| Compound | Space group | Functional | Density of states within about 0.2 eV of the Fermi level [states/eV per atom] |
|---|---|---|---|
| Hf2GaAl3 | R-3m | v2-sregTM | 0.338 |